Computed values

| Crystal | Space group | Case | Method | Result | observed |
|---|---|---|---|---|---|
| Sc₂YInAl₂N₆ | P1, No. 1 | C dopant on a N site (CN) (site 2 of 6), with 5.56% carbon | r2SCAN+rVV10 | total spin magnetic moment of the cell 1 μB; maximum spin magnetic moment on a single atom 0.405 μB | - |
| intermetallic Pt₃CuAl₄ | R3, No. 146 | Ge dopant on an Al site (GeAl) (next to 1 Cu and 6 Pt), 1/16 substitution | PET-MAD-S 1.6 (machine-learned potential) | substitution energy E_sub 1.89 eV | - |
| intermetallic TiAl₄ | C2/m, No. 12 | - | PBE | V/N 16.3 Å^3/atom | - |
| α-cristobalite-like CO2 | P41212 | - | r2SCAN+D4 | calculated maximum gap around the Fermi energy 7.327 eV; calculated energy gap between occupied and unoccupied states 7.327 eV | - |
| intermetallic IrNi₃ | R3̄m, No. 166 | - | r2SCAN+rVV10 | electronic density of states near the Fermi level (within about 0.2 eV) 1.175 states/eV per atom; mean Fermi velocity ⟨v_F⟩ 3.193 10⁵ m/s; degree of spin polarisation around E_F -61.16 %; maximum spin magnetic moment on a single atom 0.926 μB | - |
| SbIn₂Bi₃ | P6̄m2, No. 187 | Ge dopant on an In site (GeIn), 1/8 substitution | r2SCAN | electronic density of states near the Fermi level (within about 0.4 eV) 0.540 states/eV per atom | - |
| NiSi2 | Fm-3m | - | LDA | a 5.362 Å; density 4.948 g cm⁻³; average nearest-neighbor distance 2.322 Å; shortest interatomic distance 2.322 Å | a = 5.4 Å (C1), density = 4.83 g/cm³ |
| intermetallic Ta₂WMo₂ (100) | C2/m, No. 12 | 6.5 Å thick layer | EAM (force field) | surface energy γ 2.38 J m-2 | - |